{"formula": "Ti4Rh4As3P", "sg": "Pm", "xc": "PET-OMat-S (machine-learned potential)", "lowest zone-centre optic mode frequency (negative when imaginary) [cm-1]": 84.03}
{"formula": "CO2", "sg": "Pnma", "case": "at 2 GPa", "xc": "HSE06+D3", "lowest zone-centre optic mode frequency (negative when imaginary) [cm-1]": 55.11}
{"formula": "PbHg5Se6", "sg": "C2/m", "xc": "PBEsol", "lowest zone-centre optic mode frequency (negative when imaginary) [cm-1]": 23.50}
{"formula": "Ti2VReS8", "sg": "Imm2", "xc": "r2SCAN+D3(BJ)", "lowest zone-centre optic mode frequency (negative when imaginary) [cm-1]": 29.50}
{"formula": "ZnHg2STe2", "sg": "P3m1", "xc": "SG4", "lowest zone-centre optic mode frequency (negative when imaginary) [cm-1]": 16.06}
{"formula": "CS2", "sg": "P42/mnm", "case": "at 1.5 GPa", "xc": "r2SCAN+D3(BJ)", "lowest zone-centre optic mode frequency (negative when imaginary) [cm-1]": 76.11}
{"formula": "TaNbIr10", "sg": "C2/m", "xc": "PET-MAD-S 1.6 (machine-learned potential)", "lowest zone-centre optic mode frequency (negative when imaginary) [cm-1]": 81.58}
{"formula": "Hf4SnS5Se5", "sg": "P3m1", "xc": "SevenNet-0+D3(BJ) (machine-learned potential)", "lowest zone-centre optic mode frequency (negative when imaginary) [cm-1]": 13.37}
{"formula": "TaSi5C6", "sg": "P-4m2", "xc": "GFN1-xTB (tight binding)", "lowest zone-centre optic mode frequency (negative when imaginary) [cm-1]": 98.15}
{"formula": "ZrFe2Sn", "sg": "Fm-3m", "xc": "WC", "lowest zone-centre optic mode frequency (negative when imaginary) [cm-1]": 204.6}
{"formula": "LiCd2InTe4", "sg": "I-42m", "xc": "PBEsol", "lowest zone-centre optic mode frequency (negative when imaginary) [cm-1]": 36.86}
{"formula": "C6H10N2O4", "sg": "Ibam", "case": "at 1.5 GPa", "xc": "r2SCAN+D3(BJ)", "lowest zone-centre optic mode frequency (negative when imaginary) [cm-1]": 76.94}
{"formula": "Cd3Be2S3Te2", "sg": "I-4m2", "xc": "PET-OMAD-S (machine-learned potential)", "lowest zone-centre optic mode frequency (negative when imaginary) [cm-1]": 39.73}
{"formula": "C10H24Cu2N4O8", "sg": "P-1", "case": "at 8 GPa", "xc": "CHGNet 0.3.0+D3(BJ) (machine-learned potential)", "remark": "not the ground state", "lowest zone-centre optic mode frequency (negative when imaginary) [cm-1]": 69.11}
{"formula": "C8O4Te2", "sg": "Pnnm", "case": "+3% biaxial strain in the (001) plane", "xc": "r2SCAN+D3(BJ)", "lowest zone-centre optic mode frequency (negative when imaginary) [cm-1]": 20.21}
{"formula": "C26H10N4Se4", "sg": "P-1", "xc": "SevenNet-0+D3(BJ) (machine-learned potential)", "lowest zone-centre optic mode frequency (negative when imaginary) [cm-1]": 39.32}